ωB97X-D3(BJ) run on post-reactive complex in the gas-phase reaction of Rh(CH2CHCH2)3 with HI to give Rh(CH2CHCH2)2I and CH3CHCH2, singlet spin state finished: hydrogen–carbon distance for the bond that the reaction forms = 1.10 angstrom, H-C Mayer bond order (bond formed by the reaction) = 0.96
ωB97X-D3(BJ) run on transition state for the gas-phase protolysis reaction Al(CH3)2Cl + HI → Al(CH3)ClI + CH4, singlet pathway finished: incipient H–C bond distance = 1.70 angstrom, H–C Mayer bond order (forming bond) = 0.17
ωB97X-D3(BJ) run on product complex of the gas-phase silylation Ni(CH2CHCH2)Cp + SiH2Cl2 → Ni(SiHCl2)Cp + CH3CHCH2, singlet spin state finished: hydrogen–carbon distance for the bond that the reaction forms = 1.10 angstrom, H-C Mayer bond order (bond formed by the reaction) = 0.96
ωB97X-D3(BJ) run on transition state of the gas-phase protolysis CoCp(CO)2 + HCl → CoCl(CO)2 + CpH, triplet channel finished: incipient H–C bond distance = 1.78 angstrom, H–C Mayer bond order (forming bond) = 0.17
ωB97X-D3(BJ) run on product complex of the gas-phase protolysis Ru(dmpd)2 + HCl → Ru(dmpd)Cl + Hdmpd, singlet; Hdmpd: 2,4-dimethyl-1,3-pentadiene, dmpd: 2,4-dimethylpentadienyl finished: hydrogen–carbon distance for the bond that the reaction forms = 1.10 angstrom, H-C Mayer bond order (bond formed by the reaction) = 0.95